First-principles data

We ran DFT-r2SCAN on DyMg<sub>5</sub>CuAg<sub>3</sub> (space group R3m, rhombohedral) (remark: 4f moments left out) and found that its net magnetic moment is 0.0 μB/atom.

We ran DFT-r2SCAN on NaPd3 (space group R-3m) and found that its net magnetic moment is 0.0 μB/atom.

When CeNi<sub>2</sub>Si (space group R-3m, rhombohedral) is calculated with DFT-r2SCAN, the net magnetic moment is 0.0 μB/atom.

When Th<sub>2</sub>MgCu<sub>2</sub>P<sub>4</sub> (space group R-3m, rhombohedral) is calculated with DFT-r2SCAN, the net magnetic moment is 0.0 μB/atom.

When AcTe<sub>3</sub>S (space group P2<sub>1</sub>/m, monoclinic) is calculated with r²SCAN+rVV10, the net magnetic moment is 0.0 μB/atom.

When Li<sub>2</sub>CaSn<sub>2</sub> (space group I4/mmm, tetragonal) is calculated with DFT-PBE, the net magnetic moment is 0.0 μB/atom.

When Sr<sub>6</sub>PbSn<sub>2</sub>Se<sub>9</sub> (space group Cm, monoclinic) is calculated with r²SCAN+rVV10, the net magnetic moment is 0.0 μB/atom.

We ran DFT-r2SCAN on CuNbSe<sub>2</sub> (space group P6<sub>3</sub>mc, hexagonal) and found that its net magnetic moment is 0.0 μB/atom.

When Sc<sub>3</sub>Ga<sub>5</sub>O<sub>12</sub> (space group Ia-3d, cubic) is calculated with DFT-r2SCAN, the net magnetic moment is 0.0 μB/atom.

When KLuO<sub>2</sub> (space group R-3m, rhombohedral) is calculated with DFT-r2SCAN, the net magnetic moment is 0.0 μB/atom.

We ran DFT-r2SCAN on Lu2BN2 (space group Cmcm) and found that its net magnetic moment is 0.0 μB/atom.

We ran DFT-r2SCAN on Ba3ZnNb2O9 (space group P-3m1) and found that its net magnetic moment is 0.0 μB/atom.

We ran r²SCAN+D4 on NbOBr<sub>2</sub> (space group C2, monoclinic) and found that its net magnetic moment is 0.0 μB/atom.

We ran DFT-r2SCAN on KHg (space group P-1, triclinic) and found that its net magnetic moment is 0.0 μB/atom.

When NaBi<sub>3</sub>O<sub>4</sub>I<sub>2</sub> (space group Cm, monoclinic) is calculated with DFT-HSE06, the net magnetic moment is 0.0 μB/atom.

We ran DFT-r2SCAN on CuPN2 (space group R-3m) and found that its net magnetic moment is 0.0 μB/atom.

We ran DFT-PBEsol on GeAsH (space group R3m, rhombohedral) and found that its net magnetic moment is 0.0 μB/atom.

When LiZnAl<sub>2</sub> (space group P4/mmm, tetragonal) is calculated with DFT-PBEsol, the net magnetic moment is 0.0 μB/atom.

When K2Si4O9 (space group P-3) is calculated with DFT-r2SCAN, the net magnetic moment is 0.0 μB/atom.

When Rb2LiGaF6 (space group P4/mmm) is calculated with DFT-r2SCAN, the net magnetic moment is 0.0 μB/atom.

When KGeF<sub>3</sub> (space group Pnma, orthorhombic) is calculated with DFT-r2SCAN, the net magnetic moment is 0.0 μB/atom.

We ran DFT-r2SCAN on LaBe<sub>2</sub>Al (space group R-3m, rhombohedral) and found that its net magnetic moment is 0.0 μB/atom.

When Sr<sub>2</sub>SF<sub>2</sub> (space group P-3m1, trigonal) is calculated with DFT-r2SCAN, the net magnetic moment is 0.0 μB/atom.

We ran DFT-PBEsol on Na<sub>2</sub>TeO<sub>4</sub> (space group Pbam, orthorhombic) and found that its net magnetic moment is 0.0 μB/atom.

When KCd(CO3)F (space group P-6c2) is calculated with DFT-r2SCAN, the net magnetic moment is 0.0 μB/atom.

When Te<sub>3</sub>SeO<sub>8</sub> (space group P2<sub>1</sub>, monoclinic) is calculated with r²SCAN+rVV10, the net magnetic moment is 0.0 μB/atom.

We ran DFT-PBEsol on Ni<sub>3</sub>P (space group Pnma, orthorhombic) and found that its net magnetic moment is 0.0 μB/atom.

We ran r²SCAN+D4 on Li<sub>2</sub>CN<sub>2</sub> (space group I4/mmm, tetragonal) and found that its net magnetic moment is 0.0 μB/atom.

We ran r²SCAN+rVV10 on NaBaSb (space group P-62m, hexagonal) and found that its net magnetic moment is 0.0 μB/atom.

When SnSeS (space group P2<sub>1</sub>/m, monoclinic) is calculated with DFT-r2SCAN, the net magnetic moment is 0.0 μB/atom.

We ran HSE06+D3 on ZnIn<sub>2</sub>Se<sub>4</sub> (space group P6<sub>3</sub>mc, hexagonal) and found that its net magnetic moment is 0.0 μB/atom.

When SiP<sub>2</sub>O<sub>7</sub> (space group P2<sub>1</sub>/c, monoclinic) is calculated with DFT-r2SCAN, the net magnetic moment is 0.0 μB/atom.